Computed values

low-cristobalite SiO2(101) with 4.9 single silanol groups per square nanometre, reaction O-SiMe3* + H → O-SiMe2(CH2)* + H2 (hydrogen abstraction by a radical; following O-H* + SiMe3(NMe2) → O-SiMe3* + HNMe2; the grafted Si is bonded to one O of the surface), A = 1.63 nm² per surface cell | r2SCAN+rVV10 | zero-point correction to the activation barrier (from the adsorbed state): -0.08 eV | zero-point correction to the transition-state energy (relative to the separated reactants): -0.06 eV | zero-point correction to the adsorption energy before reaction: 0.02 eV | zero-point correction to the reaction energy (from the separated reactants to the separated products): -0.09 eV
hydrogen-passivated silicon (110) surface outside the reaction site, reaction AsH2C(CH3)3(g) → AsHC(CH3)3* + H* (dissociative adsorption) at two top atoms that surface each other across a trough (bare Si and bare Si), A = 1.25 nm² per surface cell | r2SCAN+rVV10 (remark: the saddle covers only part of the step) | zero-point correction to the activation barrier (from the start of the path): -0.02 eV | zero-point correction to the transition-state energy (relative to the separated reactants): 0.01 eV